Simulation summary

Task: estimate the DFT (r2SCAN) result for Mn5PtCo6 (space group Cmmm) (remark: doubtful).
Answer: spin polarisation near the Fermi level 8.53 %

Q: What does hybrid DFT (HSE06) give for Li2RaGeSe4 (space group I-42m) (-1.6% uniaxial strain along [100])?
A: The mean electron effective mass is 0.40 m_e.

Task: estimate the DFT-PBEsol result for orthorhombic Co2NiSiO4 (space group Fmm2, No. 42) (remark: doubtful: it relaxed to a cell whose proportions differ from the given one's by over 8%).
Answer: computed band gap 0.00 eV

Q: What does WC give for cubic SiSn (space group F-43m, No. 216) (remark: doubtful: it includes the strain energy of another functional's geometry)?
A: The energy relative to the P3m1 structure is 2.42 meV/atom.

Task: estimate the DFT (r2SCAN) result for Ta2CrCu (space group P4/mmm).
Answer: density of states within about 0.2 eV of the Fermi level 0.873 states/eV per atom, mean Fermi velocity 2.978 10⁵ m/s, shear modulus (Hill average) 51.13 GPa, Young's modulus (Hill average) 142.0 GPa, elastic constant C11 312.1 GPa and elastic constant C12 179.6 GPa

Task: estimate the optB88-vdW result for triclinic C14H18Br2N2Pd (space group P-1, No. 2) (at a pressure of 6 GPa).
Answer: computed smallest direct gap 2.426 eV

Task: estimate the vdW-DF result for paraelectric LiNbO3 (space group R-3c) (remark: doubtful).
Answer: mean electron effective mass 0.58 m_e

Task: estimate the DFT (r2SCAN) result for tetragonal SrCa4Mg (space group P4/mmm, No. 123).
Answer: volume 41.4 Å³/atom

Q: What does DFT (r2SCAN) give for Cs2AgSnBr5Cl (space group I4mm)?
A: The density of states within about 0.2 eV of the Fermi level is 0.135 states/eV per atom, the shear modulus (Hill average) is 11.68 GPa, the Young's modulus (Hill average) is 30.67 GPa, the elastic constant C11 is 41.23 GPa, the elastic constant C12 is 22.51 GPa and the elastic constant C13 is 18.22 GPa.

Task: estimate the DFT (LDA) result for monoclinic RbLi3S2 (space group C2/m, No. 12) ((100) plane strained biaxially by +2.25%).
Answer: energy relative to the unstrained cell 3.385 meV/atom and mean in-plane stress, positive in tension 1.214 GPa

Task: estimate the PBEsol+D3 result for trigonal GaAlNBi (space group P3m1, No. 156).
Answer: computed band gap 0.00 eV

Task: estimate the DFT (r2SCAN) result for LaCu2BiO2S2 (space group Cmm2).
Answer: mean electron effective mass 0.53 m_e

Q: What does MACE-MPA-0 (machine-learned potential) give for monoclinic VNbCN (space group C2/m, No. 12)?
A: The formation energy is -0.74 eV/atom.

Q: What does DFT (r2SCAN) give for orthorhombic RbTe (space group Pbam, No. 55) (+2.4% axial strain in the [100] direction)?
A: The volume is 40.9 Å³/atom.

Task: estimate the hybrid DFT (HSE06) result for rhombohedral RbBrCl2 (space group R-3m, No. 166).
Answer: mean electron effective mass 0.96 m_e

Task: estimate the DFT-PBEsol result for tetragonal Al5PAs2Sb2 (space group I-4m2, No. 119).
Answer: formation energy -0.29 eV/atom